{"compound": "reaction Rh(EtCp)(cod)(g) + 9/2 CH3OH(g) → Rh(s) + 15/2 C2H4(g) + 9/2 HCHO(g)", "system": "cod: 1,5-cyclooctadiene", "method": "ωB97M-V with measured sublimation enthalpies", "remark": "this method missed its lab check", "change in enthalpy on reaction, ΔH, at 298 K [eV]": 6.61}
{"compound": "elementary step BH3* → BH2* + H* on O-covered Mo(110) with 10.7 preadsorbed O atoms per nm²", "system": "surface cell area 1.12 nm²", "method": "r2SCAN+rVV10//rev-vdW-DF2", "remark": "the same calculation in rev-vdW-DF2 missed its lab check on clean surfaces' barriers; the layer rearranges into a higher form than its reference, and a lower one may exist; the layer rearranges into a lower form than its reference; the layer has a lower arrangement that the search missed", "reverse activation barrier from the separately adsorbed products [eV]": 0.35}
{"compound": "pristine monoclinic HfO2(-111)", "system": "C atom (bonded to O and 2 C, and to O of the surface) of intact adsorbed acetone, θ = 0.76 nm⁻²", "method": "PBEsol ΔSCF on r2SCAN+rVV10 geometries", "remark": "its lab check passed, but had no case like this; a bond of the surface opens", "C 1s binding energy (referenced to the vacuum level of the adsorbate-free surface, calibrated to one measured line) [eV]": 292.73}
{"compound": "β-Si3N4(0001) with 6.0 NH2 and 6.0 NH per nm²", "system": "band of the bend of NH bonded to Mo and N (mixed with the motion of the slab's own bonds; the lower in wavenumber of 2 such; 2 modes per cell) at the reacting site after the step N-MoF5* + N2H4 → N-MoF4(NHNH2)* + HF (earlier: MoF6 binds at N-H and loses F as HF; one surface proton had also moved), 1.5 nm² cell", "method": "r2SCAN+rVV10", "remark": "the product may have lower forms; less sure, as it couples to atoms that were held", "assigned motion's contribution to the vibrational band [%]": 34}
{"compound": "freestanding ZrO2 membrane with (001) faces and 6 cation layers, derived from the monoclinic P21/c polymorph", "system": "unpassivated slab, 2×1 in-plane supercell, 2 Sc in place of Zr and 1 missing O per 54 Å², dopants in the second cation plane", "method": "r2SCAN+rVV10", "remark": "not checked against measurements; includes a move of the O vacancy to the surface", "solution energy of scandium for host + bixbyite Sc2O3 → Sc-doped host + monoclinic ZrO2 [eV per Sc]": 0.361, "dopant-induced shift in the vacuum-level step ΔE_vac (dopant side minus far side) [eV]": -1.35}
{"compound": "clean GaAs(111)B-2×2", "system": "neutral Se atom on As's site, 1.66 nm² cell", "method": "r2SCAN+rVV10", "remark": "this method missed its lab check; includes a rearrangement of the surface", "E_seg from atomic layer 5 to a surface-layer site carrying an adatom (negative if favourable) [eV]": -0.63}
{"compound": "AlN (aluminum nitride)", "system": "defect pair of Y at the Al position and Ca at the Al position, charge +1, spin 1, about Cs symmetry, nucleus: Ca with 5 N at 2.19 to 2.69 Å, part of the defect, 2.21 Å from the atom with the most spin", "method": "PBEsol on HSE06 geometries", "remark": "the isotropic part lacks core polarization", "⁴³Ca Fermi contact coupling [MHz]": 1.47, "anisotropic ⁴³Ca hyperfine constant b (A∥ = a + 2b) [MHz]": -3.45}
{"compound": "monoclinic Ga2O3 (β phase, C2/m) with a substitutional V density of 6.3×10²⁰/cm³ (1.67% of the Ga lattice sites)", "system": "neutral dopant in a periodic supercell, site coordinated by 6 O, undoped r2SCAN lattice parameters, without SOC", "method": "TASK on r2SCAN geometries", "remark": "not checked against measurements", "electron–dopant coupling strength (RMS matrix element × cell volume, Δk = 0.56 Å⁻¹, 0.92 eV from the CB edge) [eV Å³]": 39}
{"compound": "interstitial H near the interface of SiO2 on relaxed Si0.25Ge0.75(001)", "system": "1.8 Å from interface 2 on the Si0.25Ge0.75 side, q = +1: bonded to 1 Ge and 1 Si, q = -1: bonded to 1 Si", "method": "r2SCAN", "remark": "one site in one model; one charge is only metastable; the same calculation in HSE06 missed its lab check", "(+1/-1) charge transition level above the VBM of Si0.25Ge0.75 [eV]": -0.05, "(0/-1) charge transition level above the VBM of Si0.25Ge0.75 [eV]": -0.11}
{"compound": "O vacancy with 2 La in place of 2 Hf beside it near the interface of orthorhombic HfO2(100) on amorphous SiO2", "system": "at a depth of 0.7 Å in orthorhombic HfO2, measured from interface 1", "method": "r2SCAN", "remark": "one site in one model; a lower state of another sort isn't counted; includes a wider rearrangement of the stack; not checked against measurements", "passivation reaction energy (negative if exothermic) exchanging atoms with double hcp La and hcp Hf (Fermi level at mid-gap of orthorhombic HfO2) [eV]": -0.41}
{"compound": "InP (indium phosphide)", "system": "defect pair of an In-site vacancy and Sn at the In position, charge -2, atom: P with 1 Sn at 2.49 Å and 2 In at 2.56 Å, 2.3 Å from the defect", "method": "r2SCAN", "ground-state Bader charge of P [e]": -0.64, "change in P Bader charge relative to the perfect crystal [e]": 0.18}
{"compound": "cluster of 6 Zn atoms on the bare RuAl(110) surface", "system": "lowest-energy 2D structure, lying flat", "method": "PBEsol", "shortest intracluster Zn–Zn distance [angstrom]": 2.58, "shortest distance to a surface Ru atom [angstrom]": 2.43, "net Bader charge of the cluster [e]": 0.35, "Hirshfeld net spin population N↑ − N↓ of the cluster [μ_B]": 0.0, "metal–support adhesion energy of the whole cluster, with the free cluster held in its adsorbed shape (positive if bound) [eV]": 11.51}